Calculated properties

Task: estimate the DFT (r2SCAN) result for the (110) surface of Zr4CrZn3 (P4/mmm) (6.9 Å film).
Answer: density of states N(E) averaged over approximately EF ± 0.2 eV 0.708 states/eV per atom, DOS spin polarization near EF -27.93 % and highest spin magnetic moment among all atomic sites 3.391 Bohr magnetons

Q: What does DFT (PBEsol) give for VHf3NbC5 (Imm2, no. 44)?
A: The density of states N(E) averaged over approximately EF ± 0.2 eV is 0.316 states/eV per atom, the isotropic shear modulus μ (Hill approximation) is 198.1 GPa, the Young's modulus (Voigt–Reuss–Hill average) is 477.5 GPa, the ν_VRH is 0.205, the vL (polycrystal) is 7.012 km s⁻¹ and the aggregate shear-wave velocity VS is 4.269 km s⁻¹.

Q: What does r2SCAN+SOC give for the (110) surface of La5PtZn4 (P4/mmm, no. 123) (film thickness 5.2 Å)?
A: The density of states N(E) averaged over approximately EF ± 0.2 eV is 1.159 states/eV per atom.

Q: What does DFT (r2SCAN) give for the (10-10) surface of delta-Pd2Al3 (P-3m1) (18.2 Å film)?
A: The density of states N(E) averaged over approximately EF ± 0.2 eV is 0.262 states/eV per atom.

Q: What does r2SCAN+SOC give for the (001) surface of Ta3Al (Cmcm, no. 63) (film thickness 7.0 Å)?
A: The density of states N(E) averaged over approximately EF ± 0.2 eV is 0.827 states/eV per atom.

Q: What does hybrid DFT (HSE06) give for the (100) surface of La4GaSb (C2/c) (8.2 Å film)?
A: The density of states N(E) averaged over approximately EF ± 0.2 eV is 1.003 states/eV per atom.

Task: estimate the DFT (LDA) result for Ge3C (R-3m, no. 166).
Answer: density of states N(E) averaged over approximately EF ± 0.2 eV 0.087 states/eV per atom

Q: What does DFT (LDA) give for the (110) surface of NbW4 (C2/m) (12.7 Å film)?
A: The density of states N(E) averaged over approximately EF ± 0.2 eV is 0.660 states/eV per atom.

Q: What does DFT (r2SCAN) give for the (100) surface of Pd4Au3Sn (I4/mmm) (10.4 Å film)?
A: The density of states N(E) averaged over approximately EF ± 0.2 eV is 0.302 states/eV per atom.

Q: What does r2SCAN+rVV10 give for the (100) surface of Ti6CoCu (I4/mmm) (8.4 Å film)?
A: The density of states N(E) averaged over approximately EF ± 0.2 eV is 1.187 states/eV per atom.

Task: estimate the r2SCAN+SOC result for the (100) surface of Rh3BSn (P4/mbm, no. 127) (film thickness 11.4 Å).
Answer: density of states N(E) averaged over approximately EF ± 0.2 eV 0.411 states/eV per atom

Task: estimate the DFT (r2SCAN) result for the (10-10) surface of MnNiSe2 (P-3m1) (9.4 Å film).
Answer: density of states N(E) averaged over approximately EF ± 0.2 eV 0.675 states/eV per atom, DOS spin polarization near EF -8.25 % and highest spin magnetic moment among all atomic sites 4.530 Bohr magnetons

Task: estimate the hybrid DFT (HSE06) result for the (11-20) surface of ordered Hf0.75Ti0.25As (P3m1, no. 156) (film thickness 9.3 Å).
Answer: density of states N(E) averaged over approximately EF ± 0.2 eV 0.415 states/eV per atom

Q: What does DFT (PBEsol) give for the (100) surface of Mn5Ge (Cmmm, no. 65) (film thickness 5.6 Å) (remark: doubtful)?
A: The density of states N(E) averaged over approximately EF ± 0.2 eV is 1.043 states/eV per atom, the DOS spin polarization near EF is -13.08 % and the highest spin magnetic moment among all atomic sites is 3.064 Bohr magnetons.

Task: estimate the r2SCAN+SOC result for MgSn2Sb2 (Cmc21) (remark: doubtful).
Answer: density of states N(E) averaged over approximately EF ± 0.2 eV 0.165 states/eV per atom

Task: estimate the DFT (r2SCAN) result for a (100)-cut slab of Sc3PdO (thickness ≈ 9 Å, indices referred to the ordered cell).
Answer: density of states N(E) averaged over approximately EF ± 0.2 eV 0.829 states/eV per atom